Computed values

Si–O bond cleavage in Si(OH)2F-OSiH3 (a cluster model of SiO2) by OH⁻ in aqueous solution, 6 additional explicit water molecules, 1 M etchant, associative pathway, not the lowest path found; ωB97M-V/C-PCM//B3LYP-D4 (remark: this method missed its lab check); Δ‡G at 25 °C (greatest increase from the reactants or any preceding local minimum) 55.5 kJ mol⁻¹
HF-mediated Si–O bond scission in the SiO2 model cluster Si(OH)2F-OSiH3 in water, 4 additional explicit water molecules, 1 M etchant, associative pathway, not the lowest path found; PBE0-D3(BJ)/SMD//B3LYP-D4 (remark: this method missed its lab check); Δ‡G at 25 °C (greatest increase from the reactants or any preceding local minimum) 48.9 kJ mol⁻¹
wet-etch step cleaving the Ge-H bond of GeH2(GeH3)-H (Ge cluster model) with HF2⁻ and NH4⁺ in water, direct reaction with 1 M pre-associated etchant without forming an adduct, 3 extra explicit solvent waters; LC-ωPBE-D3(BJ)/SMD//B3LYP-D4 (remark: this method missed its lab check; ωB97M-V's barriers for Ge and SiGe are far above those from measured etch rates); Δ‡G at 25 °C (greatest increase from the reactants or any preceding local minimum) 131.0 kJ mol⁻¹; log10(k_Eyring/s⁻¹) per bond at 25 °C with 1 mol/L pre-associated etchant -10.2
acidic Si–O hydrolysis (cluster: Si(OH)2F-OSi(OH)3, model for: SiO2, etchant: aq. H3O⁺), 6 extra explicit H2O, [etchant] = 1 M, associative pathway; ωB97M-V/C-PCM//B3LYP-D4 (remark: this method missed its lab check; probably too high, as the hydronium must stay beside the bond); Δ‡G at 25 °C (greatest increase from the reactants or any preceding local minimum) 72.0 kJ mol⁻¹; log10 of the pseudo-first-order Eyring rate constant per bond in s⁻¹ at 25 °C and 1 mol/L etchant 0.2